Computed values

Task: estimate the HSE06 on r²SCAN geometries result for an O atom (bonded to 1 In and 2 Ga; 2.89 Å from the defect) at an O vacancy (charge +2; the missing O was bonded to 2 In and 1 Ga; nearest metals In at 2.3 Å, Ga at 2.9 Å, In at 3.0 Å, Ga at 3.7 Å and Ga at 3.8 Å) in InGaZnO4 with an amorphous structure (remark: such values missed their lab check; a learned potential made the glass).
Answer: ¹⁷O NMR quadrupolar coupling parameter C_Q 4.74 MHz